[r2SCAN+U] LiNiP₃O₉ (No. 146) (remark: the magnetic order is undecided): magnetic moment = 0.14 μB per atom